Q: What does r²SCAN give for tetragonal caesium superoxide (at 4 gigapascals) (remark: doubtful: two programs disagree under PBEsol)?
A: The smallest first-neighbour distance of oxygen is 1.337 Å and the largest O–ligand distance in the first coordination shell is 1.337 Å.

Q: What does PBE give for CuAuO2 (copper gold oxide) (R-3m) (at 8 gigapascals) (remark: doubtful)?
A: The smallest first-neighbour distance of oxygen is 2.000 Å and the largest O–ligand distance in the first coordination shell is 2.008 Å.

Q: What does PBE give for PdCo2NiO4 (palladium cobalt nickel oxide) (P2/m)?
A: The smallest first-neighbour distance of oxygen is 1.868 Å and the largest O–ligand distance in the first coordination shell is 1.972 Å.

Task: estimate the PBEsol result for ScInSi2O7 (C2).
Answer: smallest first-neighbour distance of oxygen 1.621 Å and largest O–ligand distance in the first coordination shell 1.647 Å

Q: What does PBEsol give for GaAl3O6 (Pm)?
A: The smallest first-neighbour distance of oxygen is 1.728 Å and the largest O–ligand distance in the first coordination shell is 2.042 Å.

Q: What does PBE give for Na2CO3 (disodium carbonate) (C2/m)?
A: The smallest first-neighbour distance of oxygen is 1.301 Å and the largest O–ligand distance in the first coordination shell is 1.302 Å.

Task: estimate the PBEsol result for novgorodovaite (CaCH2O3Cl).
Answer: smallest first-neighbour distance of oxygen 1.001 Å and largest O–ligand distance in the first coordination shell 1.264 Å

Q: What does PBE give for La3Re2O10 (lanthanum rhenium oxide) (C2/m)?
A: The smallest first-neighbour distance of oxygen is 1.893 Å and the largest O–ligand distance in the first coordination shell is 2.060 Å.

Task: estimate the PBE result for ScInGa2O6 (scandium indium gallium oxide) (Cm).
Answer: smallest first-neighbour distance of oxygen 1.904 Å and largest O–ligand distance in the first coordination shell 2.231 Å

Q: What does PBEsol give for NaCrO2 (sodium chromium oxide) (C2/m)?
A: The smallest first-neighbour distance of oxygen is 2.003 Å and the largest O–ligand distance in the first coordination shell is 2.003 Å.

Q: What does PBE give for Mg5Zn2O7 (magnesium zinc oxide) (C2/m)?
A: The smallest first-neighbour distance of oxygen is 2.111 Å and the largest O–ligand distance in the first coordination shell is 2.164 Å.

Task: estimate the PBEsol result for ordered Hf0.75Zr0.25O2 (P-42m) (remark: doubtful).
Answer: smallest first-neighbour distance of oxygen 2.048 Å